[DFT (r2SCAN)] zinc- and silicon-codoped wurtzite Al0.67Sc0.33N, with 8.33% and 8.33% of cation sites occupied, respectively, stress-free, one quasi-random Al24Sc16Si4Zn4N48 cell (remark: the same calculation in r2SCAN+rVV10 missed its lab check): thickness coupling coefficient kt² = 17.8 %
[r2SCAN+rVV10//rev-vdW-DF2] CO-covered Ru(10-15), 1.35 nm² cell (remark: the surface itself rearranges): average adsorption energy per adsorbate at a coverage of 16.2 nm⁻² (negative if bound) = -1.58 eV
[LAK on r2SCAN geometries] amorphous 1:2:1 indium-gallium-zinc oxide, O atom (bonded to 3 Ga at 1.83 to 2.03 Å), defect-free, quenched sample 2 (remark: such values missed their lab check; a learned potential made the glass): ¹⁷O quadrupole coupling constant (C_Q) = 4.84 MHz
[DFT (r2SCAN)] amorphous InGaZnO4 quenched at 3 K/ps, O atom (bonded to 1 In, 1 Ga and 2 Zn; 3.07 Å from the defect) at an O vacancy (charge +2; the missing O was bonded to 1 In, 1 Ga and 2 Zn; nearest metals Zn at 2.1 Å, Zn at 2.3 Å, In at 2.5 Å, Zn at 3.0 Å and Ga at 3.1 Å) (remark: not checked against measurements; a learned potential made the glass; includes a lasting rearrangement of the glass; without the cell's charged background, about 0.2 eV higher per unit of positive charge; with the core hole its sign may differ): initial-state O 1s core-level binding energy shift relative to the O average in the defect-free film = 0.39 eV, initial-state O 1s core-level binding energy shift relative to the same atom in the defect-free structure = 0.04 eV